DFT results

We ran rev-vdW-DF2 on BH3 adsorbed on Mo(321) with a precoverage of 3.0 (CH3)3CN nm⁻² (1.67 nm² cell) (remark: the layer rearranges into a lower form than its reference; the search may have missed a lower arrangement of the layer) and found that its q_Bader(ads) is -0.89 e, its work function shift upon adsorption is 0.00 eV and its top harmonic vibrational frequency of the adsorbed species is 1920 cm-1.
We ran rev-vdW-DF2 on the NH2 adsorbate on Ir(211) with an existing adlayer of 1.6 C5H4Me per nm² (1.82 nm² cell) and found that its q_Bader(ads) is -0.26 e, its work function shift upon adsorption is -0.21 eV and its top harmonic vibrational frequency of the adsorbed species is 3447 cm-1.